formula & space group & theory & absorption cross section per particle volume (C$_{abs}$/V) for a small sphere immersed in water, 400 to 700 nm [μm²/μm³] & absorption cross section per particle volume (C$_{abs}$/V) for a small sphere immersed in water, 700 to 1350 nm [μm²/μm³] \\
\hline
Hf$_2$Zn & I4/mmm, tetragonal & DFT (r2SCAN) & 11 & 5.5 \\
BaMg$_2$NiGa & P4/mmm, tetragonal & DFT (r2SCAN) & 13 & 5.5 \\
CeNdN$_2$ & R$\bar{3}$m, rhombohedral & DFT (r2SCAN) & 14 & 12 \\
WPd$_5$Au$_4$ & P4/mmm, tetragonal & DFT (r2SCAN) & 17 & 3.9 \\
Mn$_2$Co$_2$NiRhGa$_2$ & P$\bar{4}$m2, tetragonal & DFT (r2SCAN) & 12 & 6.4 \\
Cs2Tl2Te2Se & C2/m & r2SCAN+rVV10 & 19 & 2.2 \\
beta-YbAlB$_4$ & - & DFT (r2SCAN) & 19 & 5.9 \\
InTa3Se6 & P63/mcm & r2SCAN+rVV10 & 7.3 & 2.5 \\
ScMgIr & P-62m & DFT (r2SCAN) & 14 & 4.1 \\
CrN & P$\bar{6}$m2, hexagonal & DFT (r2SCAN) & 11 & 5.8 \\
CaIr$_4$Sn$_6$ & I$\bar{4}$2m, tetragonal & DFT (r2SCAN) & 7.6 & 4.6 \\
HfNi2Si3 & I4/mmm & DFT (r2SCAN) & 11 & 5.5 \\
BaPd$_2$In$_2$ & C2/m, monoclinic & DFT (r2SCAN) & 31 & 6.0 \\
Nb2Ni3Ir3 & Pmmm & DFT (r2SCAN) & 7.1 & 2.5 \\
Sr2ZnAl2 & C2/m & DFT (r2SCAN) & 19 & 6.4 \\
Sc$_2$Nb$_2$C$_3$ & C2/m, monoclinic & DFT (r2SCAN) & 15 & 8.5 \\
LaNi$_2$Al$_{10}$ & Cmcm, orthorhombic & DFT (r2SCAN) & 11 & 3.1 \\
Ag$_2$Au$_3$Zn$_3$ & Immm, orthorhombic & DFT (r2SCAN) & 22 & 1.2 \\
CaCu2Au4 & I4/mmm & DFT (r2SCAN) & 24 & 4.0 \\
PdSn$_3$ & Cmce, orthorhombic & DFT (r2SCAN) & 9.7 & 2.9 \\
Ni$_2$RuRh & I$\bar{4}$m2, tetragonal & DFT (r2SCAN) & 7.1 & 1.7 \\
RhInSb & F-43m & DFT (r2SCAN) & 19 & 8.0 \\
antiperovskite Fe$_4$N & - & DFT (r2SCAN) & 14 & 6.0 \\
Y2PdCu3Al4 & P-4m2 & DFT (r2SCAN) & 28 & 4.4 \\
Sc$_2$AgSe & Cmcm, orthorhombic & DFT (r2SCAN) & 27 & 8.6 \\
La$_{15}$Mg$_4$Al & P4/mmm, tetragonal & DFT (r2SCAN) & 15 & 3.6 \\
Ba$_3$Zn$_2$In$_2$Ge$_4$ & P$\bar{3}$m1, trigonal & DFT (r2SCAN) & 12 & 3.1 \\
La$_2$PTe & R$\bar{3}$m, rhombohedral & r2SCAN+rVV10 & 7.5 & 17 \\
YAg$_2$SnCl$_8$ & P2/m, monoclinic & r2SCAN+rVV10 & 2.2 & 5.5 \\
La$_3$Pd$_2$ZnIn$_3$ & P$\bar{6}$2m, hexagonal & DFT (r2SCAN) & 17 & 4.3 \\
Zr$_4$In$_5$Ga$_2$ & P2/m, monoclinic & DFT (r2SCAN) & 11 & 3.9 \\
ScCdSn & Cmmm & DFT (r2SCAN) & 13 & 4.4 \\